DFT results

bare GaAs (001) slab with a c(4×4)β surface reconstruction, neutral Cd atom on Ga's site, 1.28 nm² cell / r²SCAN+rVV10 / average Cd–host bond length for Cd in the third atomic layer: 2.61 angstrom / average Cd bond length to host neighbours, 5th atomic layer: 2.58 angstrom / mean length of the Cd atom's bonds to the host (in the seventh atomic layer): 2.58 Å / mean host–Cd bond length for substitutional Cd in the ninth atomic layer: 2.57 angstrom